Mo(cyclo-CCHCHCHCHCH)(C6H6)* → Mo(C6H6)* + cyclo-CCHCHCHCHCH* on Mo(321) / harmonic transition-state theory on optB88-vdW//rev-vdW-DF2 (remark: the same calculation in rev-vdW-DF2 missed its lab check on barriers; the barrier may be too low, as DFT didn't follow the whole path; the barrier may be far too high, as the path may not begin at the reactant's lowest pose) / log10 of the rate constant of the forward reaction in s⁻¹ at 200 °C 6.5 / log10 of the rate constant of the forward reaction in s⁻¹ at 300 °C 7.7 / log10 of the rate constant of the forward reaction in s⁻¹ at 400 °C 8.5 / log₁₀(k_−1/s⁻¹), reverse step, per site with θ = 1 for each reacting adsorbate, T = 300 °C 6.4
surface reaction SiHOH_ads → OH_ads + SiH_ads over Ru(10-15) / harmonic transition-state theory on RPBE//rev-vdW-DF2 (remark: the barrier may be far too high, as the path may not begin at the reactant's lowest pose) / log10 of the rate constant of the forward reaction in s⁻¹ at 200 °C 2.8 / log10 of the rate constant of the forward reaction in s⁻¹ at 300 °C 4.4 / log10 of the rate constant of the forward reaction in s⁻¹ at 400 °C 5.6 / log₁₀(k_−1/s⁻¹), reverse step, per site with θ = 1 for each reacting adsorbate, T = 300 °C -0.8
reaction of adsorbed cyclo[CCCH2CHCHCCH2CH] with adsorbed O to adsorbed cyclo[CCCH2CHCHCCHCH] and OH on Rh(111) / harmonic transition-state theory on optB88-vdW//rev-vdW-DF2 (remark: the same calculation in rev-vdW-DF2 missed its lab check on barriers) / log10 of the forward rate constant in s⁻¹ at 200 °C, per site at unit coverages 1.8 / log10 of the forward rate constant in s⁻¹ at 300 °C, per site at unit coverages 3.8 / log10 of the forward rate constant in s⁻¹ at 400 °C, per site at unit coverages 5.3 / log₁₀(k_−1/s⁻¹), reverse step, per site with θ = 1 for each reacting adsorbate, T = 300 °C 3.5
surface reaction SiF2CH3_ads → CH3_ads + SiF2_ads over W(110) / harmonic transition-state theory on optB88-vdW//rev-vdW-DF2 (remark: the same calculation in rev-vdW-DF2 missed its lab check on barriers) / log10 of the rate constant of the forward reaction in s⁻¹ at 200 °C 5.0 / log10 of the rate constant of the forward reaction in s⁻¹ at 300 °C 6.2 / log10 of the rate constant of the forward reaction in s⁻¹ at 400 °C 7.1 / log₁₀(k_−1/s⁻¹), reverse step, per site with θ = 1 for each reacting adsorbate, T = 300 °C 5.3
reaction of adsorbed cyclo[C(C)CHCHCHCH] with adsorbed O to adsorbed cyclo[C(C)CCHCHCH] and OH on Ir(111) / harmonic transition-state theory on rev-vdW-DF2 (remark: this method missed its lab check on barriers) / log10 of the forward rate constant in s⁻¹ at 200 °C, per site at unit coverages -2.6 / log10 of the forward rate constant in s⁻¹ at 300 °C, per site at unit coverages 0.3 / log10 of the forward rate constant in s⁻¹ at 400 °C, per site at unit coverages 2.4 / log₁₀(k_−1/s⁻¹), reverse step, per site with θ = 1 for each reacting adsorbate, T = 300 °C 4.6
SiCl2N(C(CH3)(NCH(CH3)2))(CH(CH3)2)* → iPr-amd* + SiCl2* on the Ni/Si-terminated NiSi(111) surface, iPr-amd: N,N'-diisopropylacetamidinate / harmonic transition-state theory on RPBE//rev-vdW-DF2 / log10 of the rate constant of the forward reaction in s⁻¹ at 200 °C 0.2 / log10 of the rate constant of the forward reaction in s⁻¹ at 300 °C 2.4 / log10 of the rate constant of the forward reaction in s⁻¹ at 400 °C 3.9 / log₁₀(k_−1/s⁻¹), reverse step, per site with θ = 1 for each reacting adsorbate, T = 300 °C -3.8
decomposition of adsorbed HI to H and I adatoms on the Si-terminated (10-11) face of hexagonal-phase MoSi2 / harmonic transition-state theory on optB88-vdW//rev-vdW-DF2 (remark: the same calculation in rev-vdW-DF2 missed its lab check on barriers) / log10 of the rate constant of the forward reaction in s⁻¹ at 200 °C 11.8 / log10 of the rate constant of the forward reaction in s⁻¹ at 300 °C 11.8 / log10 of the rate constant of the forward reaction in s⁻¹ at 400 °C 11.8 / log10 of the reactive sticking coefficient at 300 °C -0.2
CH3CHCHN(CH2)CH2(a) → CH2CHCHN(CH2)CH2(a) + H(a) on the Si-terminated (111) face of NiSi2 / harmonic transition-state theory on optB88-vdW//rev-vdW-DF2 (remark: the same calculation in rev-vdW-DF2 missed its lab check on barriers) / log10 of the rate constant of the forward reaction in s⁻¹ at 200 °C 1.8 / log10 of the rate constant of the forward reaction in s⁻¹ at 300 °C 3.7 / log10 of the rate constant of the forward reaction in s⁻¹ at 400 °C 5.1 / log₁₀(k_−1/s⁻¹), reverse step, per site with θ = 1 for each reacting adsorbate, T = 300 °C 8.1